First-principles data

According to r2SCAN+rVV10, an O atom (in C2H7OSn; bonded to H and Sn; accepting an H bond from O, donating an H bond to O) of the adsorbed product of the step O-SnMe3* + H2O → O-SnMe2(OH)* + CH4 (earlier: SnMe4 binds at O-H and loses Me as CH4) on amorphous InGaZnO4 with 6.9 OH per nm² (coverage 0.86 per nm²) (remark: one small patch, and a learned potential made the glass; the surface is metastable, as it has a lower form; the product may have lower forms) has an O–H bond length of 0.98 Å, an O–Sn bond length of 1.98 Å, a H···acceptor distance of the hydrogen bond accepted from O of 1.84 Å, a H-bond distance between its own H and the accepting O atom of 1.84 Å and a vertical distance above the highest heavy atom of the adsorbate-free surface of 0.2 Å. At the r2SCAN+rVV10 level, a surface O atom (bonded to H and 2 Al, and to Zr of the adsorbate; donating an H bond to O; 1.2 Å below the adsorbate-free surface's top heavy atom) beside intact adsorbed Zr(NEtMe)4 on a-Al2O3 functionalized with OH at 7.2 groups/nm² (areal coverage of 0.45 per square nanometer) (remark: one small patch, and a learned potential made the glass; the surface is metastable, as it has a lower form; at best metastable, as a reacted form is lower; a bond of the surface opens) shows an O–H bond length of 1.00 Å, a minimum O–Al bond length of 1.92 Å, a largest bonded O–Al distance of 1.97 Å, an O–Zr bond length to the adsorbate of 2.57 Å and a H-bond distance between its own H and the accepting O atom of 1.69 Å. According to r2SCAN+rVV10, a surface O atom (bonded to H and Ga, and to Ga of the adsorbate; 0.3 Å below the adsorbate-free surface's top heavy atom) beside the adsorbed product of the step O-GaMe2* + O3 → O-GaMe(OOOMe)* (earlier: GaMe3 binds at O-H and loses Me as CH4) on hydroxylated (010) surface of β-Ga2O3 with OH densities of 5.8 nm⁻² (terminal) and 5.8 nm⁻² (bridging) (areal coverage of 0.73 per square nanometer) (remark: the product may have lower forms) has an O–H bond length of 0.97 Å, an O–Ga bond length of 1.96 Å and an O–Ga bond length to the adsorbate of 1.93 Å.